Computed values

Task: estimate the PET-OMat-S (machine-learned potential) result for SnSi₄C₅ [#119].
Answer: wavenumber of the lowest-lying optical phonon at the Brillouin zone centre (negative if imaginary) 137.7 1/cm

Task: estimate the GGA-PBEsol result for rock-salt TiN [#225] (+1.5% uniaxial deformation along [111]).
Answer: wavenumber of the lowest-lying optical phonon at the Brillouin zone centre (negative if imaginary) 523.0 1/cm

Task: estimate the PET-OMat-S (machine-learned potential) result for IrNi₃Si₄ [#6].
Answer: wavenumber of the lowest-lying optical phonon at the Brillouin zone centre (negative if imaginary) 121.5 1/cm

Q: What does GGA-PBEsol give for t-HfO₂ (+2% equibiaxial strain in (110)) (remark: doubtful)?
A: The wavenumber of the lowest-lying optical phonon at the Brillouin zone centre (negative if imaginary) is 33.55 1/cm.

Q: What does PET-OMAD-S (machine-learned potential) give for a 2D sheet of MoSe₂ (uniaxially strained in-plane by +0.5%, normal to a shortest lattice vector)?
A: The wavenumber of the lowest-lying optical phonon at the Brillouin zone centre (negative if imaginary) is 162.2 1/cm.

Q: What does PET-OMat-S (machine-learned potential) give for ScTl₃C₃ [#194]?
A: The wavenumber of the lowest-lying optical phonon at the Brillouin zone centre (negative if imaginary) is -160.2 1/cm.

Task: estimate the MACE-MPA-0 (machine-learned potential) result for Ba3ZnP2O [P4/mmm].
Answer: wavenumber of the lowest-lying optical phonon at the Brillouin zone centre (negative if imaginary) -128.2 1/cm

Task: estimate the PET-OMAD-S (machine-learned potential) result for Heusler LuAu₂In.
Answer: wavenumber of the lowest-lying optical phonon at the Brillouin zone centre (negative if imaginary) 70.03 1/cm

Task: estimate the MACE-MPA-0+D3(BJ) (machine-learned potential) result for ScSi₂TaO₈ [#119].
Answer: wavenumber of the lowest-lying optical phonon at the Brillouin zone centre (negative if imaginary) 140.7 1/cm

Task: estimate the SevenNet-0+D3(BJ) (machine-learned potential) result for La₂YTaO₇ [#65].
Answer: wavenumber of the lowest-lying optical phonon at the Brillouin zone centre (negative if imaginary) -108.6 1/cm

Q: What does MACE-MPA-0 (machine-learned potential) give for MgCuZn2O4 [Pm]?
A: The wavenumber of the lowest-lying optical phonon at the Brillouin zone centre (negative if imaginary) is 84.84 1/cm.

Q: What does GGA-PBE give for HgZnTe₂ [#156]?
A: The wavenumber of the lowest-lying optical phonon at the Brillouin zone centre (negative if imaginary) is 27.67 1/cm.

Q: What does GGA-PBE give for Be4Se3S [P-43m] (-2% biaxial strain in the (111) plane)?
A: The wavenumber of the lowest-lying optical phonon at the Brillouin zone centre (negative if imaginary) is 141.8 1/cm and the ε∞ (isotropic average) is 5.887.

Q: What does PBE+D3(BJ) give for Al₂TeSe [#160]?
A: The wavenumber of the lowest-lying optical phonon at the Brillouin zone centre (negative if imaginary) is 54.30 1/cm.

Q: What does GGA-PBEsol give for Al₂O₃ [#160] (+1.5% equibiaxial strain in (0001))?
A: The wavenumber of the lowest-lying optical phonon at the Brillouin zone centre (negative if imaginary) is 220.5 1/cm.

Task: estimate the PET-MAD-S 1.6 (machine-learned potential) result for NbW₃C₂N₂ [#25].
Answer: wavenumber of the lowest-lying optical phonon at the Brillouin zone centre (negative if imaginary) 141.9 1/cm

Task: estimate the PET-OMat-S (machine-learned potential) result for hexagonal close-packed Rh.
Answer: wavenumber of the lowest-lying optical phonon at the Brillouin zone centre (negative if imaginary) 133.7 1/cm

Task: estimate the GGA-PBE result for Hg₂STe [#156] (fixed Cd₂STe cell).
Answer: wavenumber of the lowest-lying optical phonon at the Brillouin zone centre (negative if imaginary) 12.32 1/cm

Q: What does PET-OMAD-S (machine-learned potential) give for IrSe2 [Pa-3]?
A: The wavenumber of the lowest-lying optical phonon at the Brillouin zone centre (negative if imaginary) is 79.84 1/cm.

Task: estimate the GGA-PBE result for Ga₄PAs₂Sb [#6] (fixed In₄PAs₂Sb cell).
Answer: wavenumber of the lowest-lying optical phonon at the Brillouin zone centre (negative if imaginary) 59.50 1/cm

Task: estimate the PET-OMAD-S (machine-learned potential) result for Ca₂AuAg [#225].
Answer: wavenumber of the lowest-lying optical phonon at the Brillouin zone centre (negative if imaginary) 58.14 1/cm

In the lab, unstrained CaSe (B1, Fm-3m) shows a refractive index of 2.274 (at 589 nm). In the lab, unstrained CaSe (rock-salt, Fm-3m) shows an electronic permittivity of 5.04.
Q: What does GGA-PBEsol give for NaCl-type CaSe (ε = +2.4% along [111], all other strain components zero)?
A: The wavenumber of the lowest-lying optical phonon at the Brillouin zone centre (negative if imaginary) is 171.6 1/cm, the ε∞ (isotropic average) is 5.783, the long-wavelength index of refraction (isotropic average) is 2.405 and the signed birefringence (nε − nω) is 0.009.

Task: estimate the PBE+D3(BJ) result for HfZrS₂Se₂ [#6].
Answer: wavenumber of the lowest-lying optical phonon at the Brillouin zone centre (negative if imaginary) 64.79 1/cm

Q: What does MACE-MPA-0 (machine-learned potential) give for Sr₃GaPO₇ [#186]?
A: The wavenumber of the lowest-lying optical phonon at the Brillouin zone centre (negative if imaginary) is -157.2 1/cm.